Simulation summary

## C5 N1 Zr8 in Immm, orthorhombic
DFT-PBEsol results
DOS near EF (about ±0.4 eV): 0.373 states/eV per atom
excess enthalpy over a mechanical mixture of Cmmm Zr4N3 and Cmmm Zr4C3: -11.66 meV per atom

## Sr2MgAu4Ge3 in C222, Sn substituting for Ge (4-fold site), 1 in 9
HSE12s results
DOS near EF (about ±0.4 eV): 0.355 states/eV per atom

## CsCl-type CaPd
DFT-HSE06 results
DOS near EF (about ±0.4 eV): 0.327 states/eV per atom

## Fe3 O4 in I41/amd, tetragonal, As atom occupying an O lattice site (AsO), 1 out of 16
TM results
DOS near EF (about ±0.4 eV): 0.673 states/eV per atom
degree of spin polarisation around EF: -48.58 %
total magnetic moment per cell: 50.92 Bohr magnetons
max. atomic spin moment ms: 3.944 Bohr magnetons

## ordered InP0.5Sb0.5 in P-3m1, trigonal, neutral vacant P site (VP) (site 1 of 2), 36-atom simulation cell
DFT-r2SCAN results
DOS near EF (about ±0.4 eV): 0.386 states/eV per atom

## MgY3Ni8 in Cm, neutral Y vacancy (next to 12 Ni and 4 Y), 36-atom cell
DFT (LDA) results
DOS near EF (about ±0.4 eV): 0.890 states/eV per atom

## Al4 Ni1 Pt3 Sr2 in C222, orthorhombic, Hf atom occupying a Sr lattice site (HfSr), 1 out of 6
DFT-PBEsol results
DOS near EF (about ±0.4 eV): 0.581 states/eV per atom

## A15 Ta3Au in Pm-3n, cubic, Pd atom occupying a Ta lattice site (PdTa), 1 out of 24
optPBE-vdW results
DOS near EF (about ±0.4 eV): 1.008 states/eV per atom

## Au1 Pd2 Sn1 in P4/mmm, tetragonal
BEEF-vdW results
DOS near EF (about ±0.4 eV): 0.496 states/eV per atom

## Al1 Sr2 Zn7 in C222, orthorhombic, Ca atom occupying a Sr lattice site (CaSr), 1 out of 6
HSE03 results
DOS near EF (about ±0.4 eV): 0.429 states/eV per atom

## Mo3 Nb1 Se7 Te1 in P1, triclinic
r2SCAN+D3(BJ) results
DOS near EF (about ±0.4 eV): 0.354 states/eV per atom

## S4 Sn3 Te4 Ti1 in C2/m, monoclinic
r2SCAN+D3(BJ) results
DOS near EF (about ±0.4 eV): 0.336 states/eV per atom

## PuH2 in Fm-3m
DFT (LDA) results
remark: not the ground state
DOS near EF (about ±0.4 eV): 1.843 states/eV per atom
degree of spin polarisation around EF: 84.18 %
max. atomic spin moment ms: 4.210 Bohr magnetons

## Se7 Ta1 Te1 W3 in P3m1, trigonal, Mo atom occupying a W lattice site (MoW) (site 1 of 3), 8.33% Mo-doped
rVV10 results
remark: doubtful: the cells may be in different spin or electronic states, so their differences needn't come from the stated change
DOS near EF (about ±0.4 eV): 0.258 states/eV per atom

## C1 Ga2 Ru2 Y1 in P4/mmm, tetragonal, Fe atom occupying a Ru lattice site (FeRu), 1 out of 8
HSE12s results
DOS near EF (about ±0.4 eV): 0.305 states/eV per atom

## Al4 C6 Hf2 Zr1 in R-3m, rhombohedral, neutral H in an interstitial position (H_i), 52-atom simulation cell
DFT-r2SCAN results
DOS near EF (about ±0.4 eV): 0.084 states/eV per atom

## Ga1 Rh1 Sb1 in F-43m, cubic, neutral antisite Rh on the Sb sublattice (RhSb), 24-atom simulation cell
WC results
DOS near EF (about ±0.4 eV): 0.479 states/eV per atom

## Ru4Pd2Ni2Si5Ge3 in Cm
DFT-r2SCAN results
DOS near EF (about ±0.4 eV): 0.306 states/eV per atom
excess enthalpy over a mechanical mixture of Pm Ru2PdNiGe4 and Pm Ru2PdNiSi4: 13.28 meV per atom

## Al1 Sn1 Ti2 in P4/mmm, tetragonal, neutral Al interstitial (Al_i), 32-atom simulation cell
DFT-PBEsol results
DOS near EF (about ±0.4 eV): 0.758 states/eV per atom

## Ti1 W6 in R-3m, rhombohedral, neutral antisite W on the Ti sublattice (WTi), 28-atom simulation cell
HISS results
DOS near EF (about ±0.4 eV): 0.310 states/eV per atom

## TiCoAl2 in P4/mmm, neutral Al vacancy, 32-atom cell
DFT-r2SCAN results
DOS near EF (about ±0.4 eV): 0.728 states/eV per atom

## Bi2 Ir1 Mg6 in P31m, trigonal, neutral vacant Mg site (VMg) (8-fold site), 27-atom simulation cell
DFT-PBEsol results
DOS near EF (about ±0.4 eV): 0.344 states/eV per atom

## Ag1 Al4 Pd3 Y2 in C222, orthorhombic, Au atom occupying a Pd lattice site (AuPd) (4-fold site), 1 out of 9
r2SCAN-L results
DOS near EF (about ±0.4 eV): 0.598 states/eV per atom

## Al9 Co1 Mo1 Ru1 in P1, triclinic, neutral vacant Al site (VAl) (site 4 of 5), 36-atom simulation cell
DFT-HSE06 results
DOS near EF (about ±0.4 eV): 0.156 states/eV per atom
degree of spin polarisation around EF: -3.88 %
total magnetic moment per cell: 5.29 Bohr magnetons
max. atomic spin moment ms: 1.736 Bohr magnetons